Computed values

NiRu2 (I4/mmm) / DFT (PBEsol) / lowest optical phonon at the zone centre (negative if imaginary) 178.6 cm⁻¹